* TlF2 [P4/mmm]: DFT-HSE06 atomic volume 16.2 Å^3/atom
* AgInTeSe [I212121]: DFT-r2SCAN computed energy band gap 0.47 eV
* LiSi [I4_1/a]: r2SCAN+rVV10 total magnetic moment per atom 0.00 μ_B/atom
* RaAl2Te4 [Cccm]: r2SCAN+rVV10 ΔE_f -1.04 eV atom⁻¹